Compound	Symmetry	Case	Method	Remark	Result
cobalt disilicide	Fm-3m	substitutional palladium impurity at the silicon site (Pd_Si)	RPBE on r2SCAN geometries	not checked against measurements	solution energy (against bulk Pd and bulk Si) 1.16 eV
4H-silicon carbide	-	substitutional iridium impurity at the silicon site (Ir_Si), 4H polytype, charge -1, spin 1, on the hexagonal site of Si, about Cs symmetry, nucleus: C with 3 Si at 1.84 to 1.85 Å and 1 Ir at 2.04 Å, 2.04 Å from the atom with the most spin	HSE06	the ground state is unsure	principal ¹³C hyperfine value (smallest in size) 1.24 MHz; principal ¹³C hyperfine value (middle in size) -2.63 MHz; principal ¹³C hyperfine value (largest in size) 15.2 MHz; core-polarization part of the isotropic ¹³C hyperfine coupling -6.87 MHz
amorphous mixed oxide of indium, gallium and zinc in the atomic proportions 3:1:1	-	11 non-hydroxyl O atoms (those within 4 Å of the defect) at interstitial H (charge +1; as a hydroxyl; nearest metals Zn at 2.4 Å, Zn at 2.4 Å, In at 2.7 Å, In at 2.9 Å and Ga at 3.0 Å)	r²SCAN	not checked against measurements; a learned potential made the glass; without the cell's charged background, about 0.2 eV higher per unit of positive charge	mean initial-state O 1s binding-energy shift (relative to the same atoms without the defect) 0.06 eV
AlAs:Zn (F-43m, [Zn] = 1.4×10²¹ cm⁻³, 6.25% of the Al sublattice)	-	periodic array of neutral dopants, at the undoped r2SCAN lattice, no spin-orbit coupling	LAK on r2SCAN geometries	the same calculation in HSE06 missed its lab check	optical effective mass (undoped host with as many holes in rigid bands) 0.593 m_e; unscreened plasma energy (undoped host with as many holes in rigid bands) 1.78 eV
wurtzite gallium(III) nitride	-	tantalum interstitial defect (Ta_i), net spin 1 μB at charge +2 and 0 μB at charge +1, in a metastable form at charge +1	DD-r2SCAN	the same atoms are lower as another defect; a lower electronic state was found	transition level above valence band (+2/+1) 3.44 eV; transition level below conduction band (+2/+1) 0.25 eV
bulk AlP (F-43m) in which 3.12% of the phosphorus sites are occupied by sulfur (impurity density 7.6×10²⁰ cm⁻³)	-	periodic array of neutral dopants, at the undoped r2SCAN lattice, no spin-orbit coupling	r²SCAN	not checked against measurements	band velocity relative to the undoped band's (corrected for the array's band folding, at the Fermi surface) 1; spectral weight kept by the unfolded band (at the Fermi surface) 94 %; share of the band on S (at the Fermi surface) 2.9 %; share of the band on the replaced atom before doping (at the Fermi surface) 1.5 %
clean bixbyite In2O3(111) surface	-	surface In atom (bonded to 5 O, and to I of the adsorbate; 1.0 Å below the adsorbate-free surface's top heavy atom) beside reacted SiH2I2 (split into H2ISi (on O) and I (on In)), coverage 0.56 per nm²	PBEsol ΔSCF on r2SCAN+rVV10 geometries	its lab check passed, but had no case like this; its calibration, in a metal, may not carry over; other products may be lower	core-level In 3d5/2 binding energy (from the vacuum level of the adsorbate-free surface, calibrated to one measured line) 449.47 eV
GeH(OH)2-GeH3 + H2O + H3O⁺ in water, Ge-Ge bond cleavage by acid hydrolysis (cluster model of germanium)	-	3 further explicit waters, etchant at 1 mol/L, direct path with no adduct	ωB97M-V/SMD//B3LYP-D4	this method missed its lab check; probably too high, as the hydronium must stay beside the bond; ωB97M-V's barriers for Ge and SiGe are far above those from measured etch rates	gas-phase electronic part of the Gibbs energy barrier at 25 °C 227.4 kJ/mol; continuum solvation part of the Gibbs energy barrier at 25 °C -102.2 kJ/mol; zero-point part of the Gibbs energy barrier at 25 °C 7.4 kJ/mol; thermal enthalpy part of the Gibbs energy barrier at 25 °C -7.9 kJ/mol; entropic (-TΔS) part of the Gibbs energy barrier at 25 °C 68.7 kJ/mol